Simulation summary

compound & space group & system & functional & remark & result \\
\hline
In-Ga-Zn oxide (amorphous, 1:2:1 metal atomic ratio) & - & O atom (bonded to 3 In and 1 Zn; 3.56 Å from the defect) at interstitial H (charge -1; as a hydroxyl; nearest metals In at 2.5 Å, Zn at 2.6 Å, In at 2.7 Å, In at 2.7 Å and Zn at 2.8 Å) & r²SCAN & such values missed their lab check; a learned potential made the glass; it may ionize in a larger cell; metals trap two of the electrons, and in HSE06 such forms are almost never as stable as charge +1; includes a lasting rearrangement of the glass & electric quadrupole coupling constant C_Q of the O-17 nucleus 3.45 MHz; EFG tensor asymmetry 0.52 \\
W$_2$C & P$\bar{3}$1m, #162 & Mn impurity, chemical potentials bounded by the elemental phases or spontaneous vacancy formation, competing compounds not considered & PBEsol on r2SCAN geometries & the same calculation in r2SCAN missed its lab check; this route is in doubt & Q (V_W mechanism, equilibrium, W-rich, from the most stable site) 4.34 eV; activation energy for W-vacancy-mediated diffusion at equilibrium under C-rich conditions, referenced to the most stable site 4.23 eV \\